optB88-vdW//rev-vdW-DF2 gives MoCl4 (g) + 2 CH3CH(CH3)OH (g) = Mo (s) + 2 CH3C(CH3)O (g) + 4 HCl (g) (remark: this method missed its lab check, putting depositions too far uphill) an electronic reaction energy of 2.18 eV, a reaction free energy with each gas at 1 bar (200 °C) of -0.27 eV, a reaction free energy with each gas at 1 bar (300 °C) of -0.69 eV and a reaction free energy with each gas at 1 bar (400 °C) of -1.11 eV.

rev-vdW-DF2 gives the reaction Ru(cymene)(chd)(g) + 32 N2O(g) → Ru(s) + 16 CO2(g) + 11 H2(g) + 32 N2(g) (chd: 1,3-cyclohexadiene, cymene: p-cymene) (remark: this method missed its lab check, putting depositions too far uphill) an electronic reaction energy of -70.61 eV, a reaction free energy with each gas at 1 bar (200 °C) of -91.46 eV, a reaction free energy with each gas at 1 bar (300 °C) of -95.09 eV and a reaction free energy with each gas at 1 bar (400 °C) of -98.81 eV.

optB88-vdW//rev-vdW-DF2 predicts that the reaction RhCp(CO)2(g) + 5/2 O3(g) → Rh(s) + 3/4 CpH(g) + CO2(g) + 9/4 CO(g) + 5/2 O2(g) + 1/4 H2O(g) (remark: this method missed its lab check, putting depositions too far uphill) has an electronic reaction energy of -7.07 eV, a reaction free energy with each gas at 1 bar (200 °C) of -9.37 eV, a reaction free energy with each gas at 1 bar (300 °C) of -9.83 eV and a reaction free energy with each gas at 1 bar (400 °C) of -10.29 eV.

rev-vdW-DF2 gives the reaction Ir(CH2CHCHCH2)Cp(g) + 47/2 H2O2(g) → Ir(s) + 9 CO2(g) + 29 H2O(g) (remark: this method missed its lab check, putting depositions too far uphill) an electronic reaction energy of -74.41 eV, a reaction free energy with each gas at 1 bar (200 °C) of -83.49 eV, a reaction free energy with each gas at 1 bar (300 °C) of -85.30 eV and a reaction free energy with each gas at 1 bar (400 °C) of -87.05 eV.